Calculations on Nb dopant at an Ti lattice site, cation-plane coherent TB on (111), in TiN (titanium(III) nitride) in #225 with RPBE on r2SCAN geometries (remark: not checked against measurements) yield a segregation energy (on the site nearest the fault plane, negative if bound) of -0.480 eV.
With HSE06 on r2SCAN geometries (VASP), we obtain for Hf substituting for Si at the (111) coherent twin boundary in Si (elemental silicon) in #227 (in the q = 0 charge state) (remark: not checked against measurements; a lower structure may be missing) a segregation energy (on the site nearest the fault plane, negative if bound) of -0.047 eV and a segregation energy (on the lowest site near the fault, negative if bound) of -0.347 eV.
With RPBE on rescaled rev-vdW-DF2 geometries, we obtain for C in place of one Ti atom in the top plane of the Ti(0001) surface (C relaxes off the site) (remark: the same calculation in rev-vdW-DF2 missed its lab check on pure metals; magnetic, but relaxed without spin; a whole plane shifted sideways, so it may depend on the slab's size; reference state: metastable, as a structure with a displaced host atom lies over 1 eV lower) a segregation energy (from the like site 4.5 Å deep, negative if this site is favored) of -1.14 eV.
Calculations on Fe substituting for Ga at the (111) coherent twin boundary in GaSb (gallium(III) antimonide) in #216 (rotation twin, q = 0) with PBEsol on r2SCAN geometries (remark: not checked against measurements) yield a segregation energy (on the site nearest the fault plane, negative if bound) of -0.026 eV.